Simulation summary

ReBaO₃ [#194] by DFT-PBE → electronic density of states at the Fermi level N(E_F) 0.166 states/eV per atom
Bi₄AsTe₄I [#12], (100) in-plane biaxial strain of +3% by PBE+D3 → ΔE vs. the undeformed cell 11.02 meV/atom, mean in-plane stress (negative in compression) 1.663 GPa